First-principles data

According to r²SCAN, Rb2HOBr (P2_1/m, No. 11) (-0.5% [001] uniaxial strain) has an average volume per atom of 26 A^3/atom.

At the evGW0@r2SCAN level, antifluorite K2O (Fm-3m) shows a theoretical band gap of 3.4 eV.

At the GGA-PBEsol level, Sr5CaAg4Hg2 (C2/m, No. 12) shows an electronic DOS in a window of about ±0.4 eV centered on the Fermi energy of 0.721 states/eV per atom, a Hill shear modulus of 15.61 GPa, a polycrystalline Young's modulus (Hill) of 40.65 GPa, a ν_H of 0.302, a longitudinal wave velocity of the polycrystalline aggregate of 2.923 km s⁻¹ and an aggregate shear-wave velocity V_S of 1.557 km s⁻¹.

According to GGA-PBEsol, KBaI3 (Cmcm, No. 63) has a theoretical band gap of 3.4 eV.